DFT results

SnGeSSe (space group P21/m), sheet, 2 layers
functional: rev-vdW-DF2
computed smallest direct gap: 1.026 eV

orthorhombic Zn3SO2 (110) surface (space group Cmc21), slab thickness = 5.2 Å
functional: PW91
electron affinity: 4.36 eV

monoclinic tantalum niobium tungsten carbide (Ta8NbWC10) (space group P2/m)
functional: r2SCAN meta-GGA
formation energy: -0.63 eV per atom

rhombohedral ordered InTe0.5Se0.5 (space group R3m), neutral antisite Se on the Te sublattice (Se_Te), 28-atom supercell, elemental reference states
functional: PET-OMat-S+D3(BJ) (machine-learned potential)
formation energy: -0.47 eV

TiSi2-type titanium digermanide (010) surface, slab thickness = 4.3 Å
functional: GGA-PBEsol
work function: 4.66 eV

MgZnSe2 (space group P63mc)
functional: GGA-PBE
shear modulus (Hill average): 19.77 GPa
Young's modulus (Hill average): 52.38 GPa
elastic constant C11: 77.69 GPa
elastic constant C12: 39.06 GPa

trigonal titanium molybdenum nitride (TiMoN2) (space group P-3m1), (10-10) slab, slab thickness = 7.4 Å
functional: revPBE
remark: doubtful: it includes the strain energy of another functional's geometry
surface energy: 1.95 J/m²

orthorhombic scandium gallium aluminum nitride (ScGaAlN3) (space group Imm2), neutral vacancy on the Ga sublattice (V_Ga), 30-atom supercell, elemental reference states
functional: PET-OMat-S (machine-learned potential)
formation energy: 4.57 eV